With DFT-r2SCAN, we obtain for a (110)-oriented surface of half-Heusler ZrCoSb (NM calculation) a surface energy of 1.86 J/m2.
With HSE06 with spin-orbit coupling where it matters, averaged at 300 K, over all directions, we obtain for MgCdZn2Te4 (space group Pm) (carriers: both) a mean hole mass in HSE06 of 0.48 mₑ.
With DFT-r2SCAN, we obtain for Co3Ge3Si4 (space group Im-3m) a formation energy of -0.13 eV/atom.
Calculations on a (021)-oriented surface of orthorhombic CaRhSn₂ (space group Cmcm, orthorhombic) with DFT-r2SCAN yield a work function of 3.49 eV.
Calculations on hexagonal Mg₃Se₂S (space group P6₃/mmc, hexagonal) with HSE06 with spin-orbit coupling where it matters, at 300 K yield a density-of-states mass of the electrons in HSE06 of 1.00 mₑ.
Calculations on tetragonal selenium(IV) oxide (space group P4₂/mbc, tetragonal) with HSE06+D3 yield a net magnetic moment of 0.00 μB/atom.
Calculations on stibnite Sb2S3 (space group Pnma) with r2SCAN+rVV10 yield a lattice thermal conductivity in its best direction at 300 K by the Boltzmann equation in r2SCAN of 2.64 W/(m K).
With DFT-r2SCAN, we obtain for rhombohedral Li₄Zr₃S₈ (space group R-3m, rhombohedral) a bulk modulus of 48 GPa.
With r2SCAN+D4, we obtain for rhombohedral niobium disulphide (space group R-3m, rhombohedral) a volume of 20.2 Å³/atom.
Calculations on hexagonal LiBeP (space group P6₃mc, hexagonal) with r2SCAN+rVV10 yield a density of 2.17 g/cm³, an energy above competing phases of 39 meV/atom and a cohesive energy of 3.64 eV/atom. When LiBeP (anti-PbFCl type, P4/nmm) is measured, the density is 1.98 g/cm³.
With r2SCAN+rVV10, we obtain for MgGe3Te4 (space group R-3m) a bulk modulus of 54 GPa.
Calculations on monoclinic TlBaLaSc₂Se₂S₄ (space group Cc, monoclinic) with DFT-HSE06 yield a calculated least direct gap of 2.34 eV.
Calculations on rhombohedral ScRhO₃ (space group R3c, rhombohedral) with r2SCAN+rVV10, without spin-orbit coupling, averaged at 300 K, over all directions yield a mean hole mass of 4.09 mₑ.
With r2SCAN, from the optical spectrum, we obtain for InGaVO4 (space group R3m) a plasma energy of the free electrons of 3.14 eV.
Calculations on orthorhombic PdSn (space group Pnma, orthorhombic) with DFT-r2SCAN yield a net magnetic moment of 0.00 μB/atom.
With r2SCAN+U, with HSE06's ε∞, we obtain for tetragonal Ba₃SrNiO₅ (space group P4/nmm, tetragonal) a highest vibration at Γ, with the longitudinal shift of 582 cm⁻¹ and a width of negative permittivity between 30 and 330 cm⁻¹ of 159 cm⁻¹.
With r2SCAN+rVV10, we obtain for orthorhombic chromium(VI) oxide (space group Pnma, orthorhombic) a formation energy of -1.62 eV/atom. As measured, CrO3 (Ama2) has a formation enthalpy of -589.5 kJ/mol (298.15 K).
Calculations on rhombohedral MgAl₃NOF₁₂ (space group R3m, rhombohedral) with DFT-HSE06 yield a calculated least direct gap of 3.97 eV.
With r2SCAN+U+rVV10, we obtain for rhombohedral NiGeO₃ (space group R-3, rhombohedral) (temperature: 300) a share of the heat-carrying phonons' scattering that is by four-phonon collisions at 300 K by the Boltzmann equation in r2SCAN+U of 2.7 % and a free path beyond which half of the heat is carried at 300 K by the Boltzmann equation in r2SCAN+U of 80.4 nm.
With strained cells' levels (r2SCAN, without spin-orbit coupling), we obtain for monoclinic BiSbTe₃ (space group C2/m, monoclinic) (temperature: 600, bands: hse06, carriers: electrons, doping: 19) an electrons' deformation potential of 1.3 eV.
Calculations on rhombohedral Al₆WO₁₂ (space group R-3, rhombohedral) with DFT-r2SCAN yield a net magnetic moment of 0.00 μB/atom.
With r2SCAN, for the best-conducting or the mean polarisation, we obtain for tetragonal MgCuGa₂ (space group P4₂/mnm, tetragonal) an energy of the lowest plasmon for the best-conducting or the mean polarisation of 13.24 eV.
With r2SCAN+U, we obtain for tetragonal Cu₂PuO₄ (space group I4₁/a, tetragonal) a calculated band gap of 1.20 eV.
With DFT-r2SCAN, we obtain for monoclinic ZnGa₂ZrN₄ (space group Pc, monoclinic) a density of 5.87 g/cm³ and a cohesive energy of 4.82 eV/atom.
With DFT-r2SCAN, we obtain for Ruddlesden-Popper Sr2TiO4 (space group I4/mmm) a net magnetic moment of 0.00 μB/atom.
Calculations on tetragonal CuMgAuGeTe₄ (space group I-4, tetragonal) with HSE06+D3 yield a calculated band gap of 0.83 eV.
With r2SCAN+U, we obtain for trigonal PbNi₂F₆ (space group P-31m, trigonal) a density of 5.72 g/cm³ and an energy above competing phases of 16 meV/atom.
With r2SCAN+U, we obtain for monoclinic CuPdO₃ (space group C2/m, monoclinic) a largest atomic moment of 0.69 μB, a magnetisation of 0.00 T and a lead of parallel spins over the best other order of -9 meV per magnetic atom.
Calculations on Ta2Zn3Al14Ge (space group R-3m) with DFT-r2SCAN yield a width of the hyperbolic range of photon energy of 0.00 eV, a chroma C* of 1, a lightness L* of 93, a redness a* of 0.00, a yellowness b* of 1 and a least plasma energy over polarisations of 3.04 eV.
Calculations on rhombohedral CuSbTeSe (space group R3m, rhombohedral) with DFT-PBEsol yield a shear modulus of 17 GPa and a Young's modulus of 46 GPa.
Calculations on tetragonal calcium digermanide (space group I4₁/amd, tetragonal) with DFT-PBEsol yield a formation energy of -0.44 eV/atom.
With DFT-r2SCAN, we obtain for Mo3Bi2 (space group I4/mmm) a volume of 22.1 Å³/atom.